r2SCAN meta-GGA gives NaO3 [P21] (-1% uniaxial strain along [001]) a lowest optical phonon at the zone centre (negative if imaginary) of 76.57 cm⁻¹.
DFT (PBEsol) predicts that Ga2Sb4N3As3 [#25] (on the lattice of Ga2Al4N3As3) has a lowest optical phonon at the zone centre (negative if imaginary) of -168.2 cm⁻¹.
rVV10 gives GeSc4STe6 [#164] a lowest optical phonon at the zone centre (negative if imaginary) of 17.79 cm⁻¹.
DFT (PBEsol) gives GeSi3 [#122] (-3% uniaxial strain along [100]) a lowest optical phonon at the zone centre (negative if imaginary) of 105.3 cm⁻¹.